Simulation summary

cubic double perovskite Pb2MgWO6(110) by DFT-r2SCAN → surface energy 0.83 J/m²
In4Te (I4/m), (101) surface by r²SCAN+rVV10 → surface energy 0.41 J/m²
tetragonal CaIn(110) (I4/mmm) by r²SCAN+rVV10 → surface energy 0.83 J/m²
orthorhombic YBO3(110) (Cmcm) by DFT-r2SCAN → surface energy 0.80 J/m²
tetragonal Hf2Pd(312) (I4/mcm) by DFT-r2SCAN → surface energy 1.91 J/m²
monoclinic Li2SrBr4(100) (C2/m) by r²SCAN+rVV10 → surface energy 0.19 J/m²
tetragonal VNi(100) (P4/mmm), spin polarization neglected by DFT-r2SCAN → surface energy 3.13 J/m²
triclinic LiGaMo2O8(10-1) (P-1) by DFT-r2SCAN → surface energy 0.30 J/m²
monoclinic Nb3NiSi3(20-1) (C2/m), spin polarization neglected by DFT-r2SCAN → surface energy 2.05 J/m²
monoclinic SbAs3Te6(401) (Cm) by r²SCAN+rVV10 → surface energy 0.22 J/m²
rhombohedral Sc2Ni3Be(01-12) (R-3m), spin polarization neglected by DFT-r2SCAN → surface energy 1.83 J/m²
orthorhombic RbSF5(001) (Pnma) by r²SCAN+rVV10 → surface energy 0.20 J/m²